Calculated properties

Calculations on the densely packed B-step with triangular microfacets on the Ti termination of the (111) surface of TiN (titanium nitride) (Fm-3m) (unreconstructed single-layer step, vicinal (331) surface, terrace width 6.0 Å, second most stable edge termination in PBEsol at mid-range chemical potentials, lowest-coordinated atom Ti (CN 2), deficit of 0.33 N atoms per period relative to bulk and terraces) with r²SCAN+rVV10 on rescaled PBEsol geometries (remark: run without spin, though a magnetic state lies lower; such dipoles came out smaller than the few measured ones) yield a step dipole moment per period (positive if it lowers the work function) of 0.531 D.
Calculations on the step along [01-1] (that of faces tilted towards (111)) on the (211) surface of W (Im-3m) (unreconstructed, one layer high, from the vicinal (433) surface with terraces 6.4 Å wide) with RPBE on rescaled PBEsol geometries (remark: such dipoles came out smaller than the few measured ones) yield a step dipole moment per period (positive if it lowers the work function) of 0.171 D.
Calculations on the [011] step on the (100) surface of Pt (platinum) (Fm-3m) (non-reconstructed (3 -1 1) vicinal slab, 1 ML step height, 4.2 Å terrace width) with RPBE on rescaled PBEsol geometries (remark: rough, as it depends on the slab's thickness; such dipoles came out smaller than the few measured ones) yield a step dipole moment per period (positive if it lowers the work function) of 0.040 D.
Calculations on the step along [-12-10] (that of faces tilted towards (0001)) on the (10-11) surface of Co (P63/mmc) (unreconstructed, terrace ending in a close pair of planes, one layer high, from the vicinal (30-34) surface with terraces 14.5 Å wide, lowest-energy edge termination in PBEsol, whose least coordinated atom is Co with 7 neighbours) with r²SCAN+rVV10 on rescaled PBEsol geometries (remark: such dipoles came out smaller than the few measured ones) yield a step dipole moment per period (positive if it lowers the work function) of 0.086 D.
Calculations on the step along [010] on the (100) surface of Ni (Fm-3m) (unreconstructed, one layer high, from the vicinal (301) surface with terraces 5.2 Å wide) with LDA on rescaled PBEsol geometries (remark: such dipoles came out smaller than the few measured ones) yield a step dipole moment per period (positive if it lowers the work function) of 0.168 D.